interstitial Mo in amorphous Ru$_{50}$Ti$_{50}$, relaxed from the largest voids, site-averaged; r²SCAN (remark: a learned potential made the glass); atoms-in-molecules (AIM) charge on Mo in its relaxed site -0.29 e; V$_{Bader}$(Mo) at the energy minimum 17.9 Å3; Mo magnetic moment at the energy minimum 0.0 μ_B; relaxed NN distance around Mo 2.47 Å
decomposition of surface-bound CH$_{3}$NH to surface-bound CH$_{3}$ and NH on silicon-terminated Mo$_{5}$Si$_{3}$(110); optB88-vdW//rev-vdW-DF2 (remark: the same calculation in rev-vdW-DF2 missed its lab check); E$_{a}$ from the adsorbed reactant 2.41 eV